Simulation summary

phosphorus trifluoride in R3m, No. 160
functional: r2SCAN+rVV10
magnetic moment: 0.00 μ_B/atom

Al2BiP in I-42d
functional: HSE06+D3
magnetic moment: 0.00 μ_B/atom

Ca9Pd in P-3m1, No. 164
functional: r2SCAN
magnetic moment: 0.07 μ_B/atom

ordered Mg0.5Cd0.5Te in I-42d, No. 122
functional: r2SCAN+rVV10
magnetic moment: 0.00 μ_B/atom